We ran DFT-PBEsol on the Co-Ni compound Co2Ni [P-3m1] and found that its mean atomic volume is 10.4 Å3/atom.
We ran PBE+D3(BJ) on Se-site I (I_Se) (site 2 of 2) in Pt3S2Se4 [P-3m1] (substituted fraction x = 1/16) and found that its average DOS within approximately ±0.4 eV of the Fermi level is 0.268 states/eV per atom.
We ran DFT-PBEsol on a W2Si3Ge(010) slab [Amm2] (6.9 Å slab) and found that its specific surface energy is 2.35 J/m^2.
When Pd3Pt5 [I4/mmm] is calculated with DFT-PBEsol, the mean atomic volume is 14.8 Å3/atom.
When P substituting for N (site 4 of 4) in W3Mo5N8 [P-6m2] (4.17% P) is calculated with DFT-PBEsol, the average DOS within approximately ±0.4 eV of the Fermi level is 0.409 states/eV per atom.
We ran PBE+D3 on the (11-20) surface of Cu2InAlO4 [P-3m1] (6.1 Å film) and found that its CBM depth below vacuum is 4.22 eV.
We ran DFT-PBEsol on Ba3Sr2Ta2Nb2O15 [P3m1] and found that its mean atomic volume is 13.7 Å3/atom.
We ran r2SCAN+D3(BJ) on the (110) surface of rock-salt TaC [Fm-3m] (11.0 Å film) and found that its average DOS within approximately ±0.2 eV of the Fermi level is 0.339 states/eV per atom.